transition-state theory on r²SCAN+rVV10 run on amorphous Al2O3 surface bearing 7.2 OH groups per nm², reaction O-H* + MoCl5 → O-MoCl4* + HCl at a full inhibitor layer of aniline (bound by aniline + OH* → C6H6N* + H2O; 4.5 per nm²), 1.11 nm² cell, gas at 10 Pa (remark: not checked against measurements; from a constrained structure, not a true saddle; one patch of a glass that a learned potential made; the final products' energy is unknown; the slab has a lower form; with estimated vibrations) finished: log10 of the net rate per site in s⁻¹ at 250 °C, ignoring competing reactions = -34.9, log10 of the net rate per site in s⁻¹ at 400 °C, ignoring competing reactions = -27.6, log10 of the net rate per site in s⁻¹ at 550 °C, ignoring competing reactions = -23.0
transition-state theory on rev-vdW-DF2//r²SCAN+rVV10 run on bare W(110) slab, reaction Ru(EtCp)2 → C14H17Ru* + H* (by C-H scission; Ru(EtCp)2 = bis(ethylcyclopentadienyl)ruthenium) at a full inhibitor layer of 3-hexyne (bound by hexyne → C6H9* + ½ H2; 3.4 per nm²), 1.48 nm² cell, gas at 10 Pa (remark: not checked against measurements; an unconfirmed saddle; assumes that the H is carried off; with estimated vibrations) finished: log10 of the net rate per site in s⁻¹ at 150 °C, ignoring competing reactions = -15.2, log10 of the net rate per site in s⁻¹ at 250 °C, ignoring competing reactions = -12.7, log10 of the net rate per site in s⁻¹ at 350 °C, ignoring competing reactions = -10.9
transition-state theory on r²SCAN+rVV10 run on amorphous HfO2 surface bearing 6.7 OH groups per nm², reaction Hf(NMe2)4 → HfC8H24N4(H)* (in which the surface's O-H bond parts, with what it took from the surface in brackets; Hf(NMe2)4 = tetrakis(dimethylamido)hafnium) at a full inhibitor layer of hexanethiol (bound by HexSH + OH* → C6H13S* + H2O; 4.2 per nm²), 1.19 nm² cell, gas at 10 Pa (remark: not checked against measurements; one patch of a glass that a learned potential made; other bonds change too; the product can fall back, so it assumes a further step that takes 1 s; with estimated vibrations) finished: log10 of the net rate per site in s⁻¹ at 150 °C, ignoring competing reactions = -20.6, log10 of the net rate per site in s⁻¹ at 250 °C, ignoring competing reactions = -18.5, log10 of the net rate per site in s⁻¹ at 350 °C, ignoring competing reactions = -18.7
transition-state theory on rev-vdW-DF2//r²SCAN+rVV10 run on amorphous Si3N4 with 4.3×10¹⁴ cm⁻² NH2 and 4.3×10¹⁴ cm⁻² NH, reaction N-H* + TiCl4 → N-TiCl3* + HCl at a full inhibitor layer of acetic acid (bound by AcOH + NH2* → C2H3O2* + NH3; 4.3 per nm²), less one molecule per cell,, 1.16 nm² cell, gas at 10 Pa (remark: not checked against measurements; its edge-sharing tetrahedra may be unusually reactive; one patch of a glass that a learned potential made; the slab has a lower form; with estimated vibrations) finished: log10 of the net rate per site in s⁻¹ at 150 °C, ignoring competing reactions = -1.7, log10 of the net rate per site in s⁻¹ at 250 °C, ignoring competing reactions = -0.7, log10 of the net rate per site in s⁻¹ at 350 °C, ignoring competing reactions = -0.6
transition-state theory on optB88-vdW//r²SCAN+rVV10 run on TiN (100), bare, reaction [C6H6N]* + Ru(tmm)(CO)3 → [C6H6N]Ru(tmm)(CO)2* + CO (Ru(tmm)(CO)3 = tricarbonyl(trimethylenemethane)ruthenium) at a full inhibitor layer of aniline (bound by aniline → C6H6N* + ½ H2; 4.5 per nm²), 1.78 nm² cell, gas at 10 Pa (remark: not checked against measurements; from a constrained structure, not a true saddle; its electronic state is in doubt; the final products' energy is unknown; with estimated vibrations) finished: log10 of the net rate per site in s⁻¹ at 150 °C, ignoring competing reactions = -65.1, log10 of the net rate per site in s⁻¹ at 250 °C, ignoring competing reactions = -53.2, log10 of the net rate per site in s⁻¹ at 350 °C, ignoring competing reactions = -45.0
transition-state theory on r²SCAN+rVV10 run on amorphous SiO2 with 4.1 OH per nm², reaction [C4H10O3P]* + Ru(chd)(CO)3 → [C4H10O3P]Ru(chd)(CO)2* + CO (Ru(chd)(CO)3 = tricarbonyl(1,3-cyclohexadiene)ruthenium) at a full inhibitor layer of butylphosphonic acid (bound by BuPO3H2 + OH* → PC4H10O3* + H2O; 3.4 per nm²), less one molecule per cell,, 1.45 nm² cell, gas at 10 Pa (remark: not checked against measurements; no saddle was found; one patch of a glass that a learned potential made; the products lie above the transition state; the slab has a lower form; with estimated vibrations) finished: log10 of the net rate per site in s⁻¹ at 150 °C, ignoring competing reactions = -9.4, log10 of the net rate per site in s⁻¹ at 250 °C, ignoring competing reactions = -7.6, log10 of the net rate per site in s⁻¹ at 350 °C, ignoring competing reactions = -6.4
transition-state theory on HSE06-D3(BJ)//r²SCAN+rVV10 run on AlN(0001), with NH2 on three in four of the top Al atoms and NH3 on the rest, reaction N-H* + Hf(NO3)4 → N-Hf(NO3)3* + HNO3, 1.00 nm² cell, gas at 10 Pa (remark: r2SCAN+rVV10 missed its lab check on sticking probabilities; a higher saddle may lie on the way; an upper limit; the adsorbed molecule has a nearly broken bond; the polar slab has an unscreened field) finished: log10 of the net rate per site in s⁻¹ at 150 °C, ignoring competing reactions = -17.6, log10 of the net rate per site in s⁻¹ at 250 °C, ignoring competing reactions = -14.7, log10 of the net rate per site in s⁻¹ at 350 °C, ignoring competing reactions = -12.7, log10 of the net rate per site in s⁻¹ at 450 °C, ignoring competing reactions = -11.3
transition-state theory on optB88-vdW//r²SCAN+rVV10 run on bare Cu(111) slab, reaction RuO4 → RuO3* + O* at a full inhibitor layer of diethyl sulfide (bound by Et2S → C4H9S* + ½ H2; 2.7 per nm²), less one molecule per cell,, 1.48 nm² cell, gas at 10 Pa (remark: not checked against measurements; the product can fall back, so it assumes a further step that takes 1 s; with estimated vibrations) finished: log10 of the net rate per site in s⁻¹ at 150 °C, ignoring competing reactions = -6.4, log10 of the net rate per site in s⁻¹ at 250 °C, ignoring competing reactions = -5.0, log10 of the net rate per site in s⁻¹ at 350 °C, ignoring competing reactions = -4.1
transition-state theory on rev-vdW-DF2//r²SCAN+rVV10 run on bare Pt(111) slab, reaction Hf(NMe2)4 → C8H23HfN4* + H* (by C-H scission; Hf(NMe2)4 = tetrakis(dimethylamido)hafnium) at a full inhibitor layer of (dimethylamino)trimethylsilane (bound by SiMe3(NMe2) → SiC5H14N* + ½ H2; 1.8 per nm²), less one molecule per cell,, 1.67 nm² cell, gas at 10 Pa (remark: not checked against measurements; assumes that the H is carried off; with estimated vibrations) finished: log10 of the net rate per site in s⁻¹ at 150 °C, ignoring competing reactions = 4.0, log10 of the net rate per site in s⁻¹ at 250 °C, ignoring competing reactions = 4.1, log10 of the net rate per site in s⁻¹ at 350 °C, ignoring competing reactions = 4.0
transition-state theory on optB88-vdW//r²SCAN+rVV10 run on amorphous WO3 with 4.1 OH per nm² (a model of tungsten's native oxide), reaction O-H* + RuO4 → O* and (RuO4·H)*, 1.46 nm² cell, gas at 10 Pa (remark: r2SCAN+rVV10 missed its lab check on sticking probabilities; one patch of a glass that a learned potential made; the product can fall back, so it assumes a further step that takes 1 s; with estimated vibrations) finished: log10 of the net rate per site in s⁻¹ at 150 °C, ignoring competing reactions = -17.6, log10 of the net rate per site in s⁻¹ at 250 °C, ignoring competing reactions = -16.5, log10 of the net rate per site in s⁻¹ at 350 °C, ignoring competing reactions = -15.7, log10 of the net rate per site in s⁻¹ at 450 °C, ignoring competing reactions = -15.1
transition-state theory on optB88-vdW//r²SCAN+rVV10 run on bare Mo(110) slab, reaction Ru(tmm)(CO)3 → Ru(tmm)(CO)2* + CO* (Ru(tmm)(CO)3 = tricarbonyl(trimethylenemethane)ruthenium) at a full inhibitor layer of aniline (bound by aniline → C6H6N* + ½ H2; 2.6 per nm²), less one molecule per cell,, 1.54 nm² cell, gas at 10 Pa (remark: not checked against measurements; from a constrained structure, not a true saddle; the product can fall back, so it assumes a further step that takes 1 s; with estimated vibrations) finished: log10 of the net rate per site in s⁻¹ at 150 °C, ignoring competing reactions = -14.3, log10 of the net rate per site in s⁻¹ at 250 °C, ignoring competing reactions = -11.5, log10 of the net rate per site in s⁻¹ at 350 °C, ignoring competing reactions = -9.6
transition-state theory on rev-vdW-DF2//r²SCAN+rVV10 run on H/Si(100)-(2×1) at one H per dimer atom, reaction Si-H* + Si3H8 → Si-SiH3* + SiH3(SiH3), 1.18 nm² cell, gas at 10 Pa (remark: this method missed its lab check on sticking probabilities) finished: log10 of the net rate per site in s⁻¹ at 150 °C, ignoring competing reactions = -20.4, log10 of the net rate per site in s⁻¹ at 250 °C, ignoring competing reactions = -16.6, log10 of the net rate per site in s⁻¹ at 350 °C, ignoring competing reactions = -13.9, log10 of the net rate per site in s⁻¹ at 450 °C, ignoring competing reactions = -12.0
transition-state theory on HSE06-D3(BJ)//r²SCAN+rVV10 run on amorphous MoO3 with an OH density of 4.1 nm⁻², as a model of native Mo oxide, reaction O-H* + MoCl5 → O-MoCl4* + HCl (with that O pulled off the surface), 1.46 nm² cell, gas at 10 Pa (remark: r2SCAN+rVV10 missed its lab check on sticking probabilities; an upper limit; from a constrained structure, not a true saddle; one patch of a glass that a learned potential made; other bonds change too; with estimated vibrations) finished: log10 of the net rate per site in s⁻¹ at 150 °C, ignoring competing reactions = -0.1, log10 of the net rate per site in s⁻¹ at 250 °C, ignoring competing reactions = -0.2, log10 of the net rate per site in s⁻¹ at 350 °C, ignoring competing reactions = -0.3, log10 of the net rate per site in s⁻¹ at 450 °C, ignoring competing reactions = -0.3
transition-state theory on optB88-vdW//r²SCAN+rVV10 run on bare Ru(0001) slab, reaction MoO2Cl2 → MoO2Cl* + Cl* at a full inhibitor layer of bis(dimethylamino)dimethylsilane (bound by SiMe2(NMe2)2 → SiC6H17N2* + ½ H2; 1.9 per nm²), 1.57 nm² cell, gas at 10 Pa (remark: not checked against measurements; from a constrained structure, not a true saddle; the adsorbed precursor is ionized, so this holds only at about one per cell; the inhibitors move aside, over an unknown barrier; the top may be a constrained point on the way into the layer; with estimated vibrations) finished: log10 of the net rate per site in s⁻¹ at 250 °C, ignoring competing reactions = 4.2, log10 of the net rate per site in s⁻¹ at 400 °C, ignoring competing reactions = 3.6, log10 of the net rate per site in s⁻¹ at 550 °C, ignoring competing reactions = 1.0
transition-state theory on HSE06-D3(BJ)//r²SCAN+rVV10 run on hydroxylated monoclinic ZrO2(-111) facet bearing 4.5 bridging OH groups per square nanometer, reaction Ru(chd)(CO)3 → Ru(chd)(CO)2* + CO (Ru(chd)(CO)3 = tricarbonyl(1,3-cyclohexadiene)ruthenium), 1.33 nm² cell, gas at 10 Pa (remark: r2SCAN+rVV10 missed its lab check on sticking probabilities) finished: log10 of the net rate per site in s⁻¹ at 150 °C, ignoring competing reactions = -8.4, log10 of the net rate per site in s⁻¹ at 250 °C, ignoring competing reactions = -7.1, log10 of the net rate per site in s⁻¹ at 350 °C, ignoring competing reactions = -6.2, log10 of the net rate per site in s⁻¹ at 450 °C, ignoring competing reactions = -5.5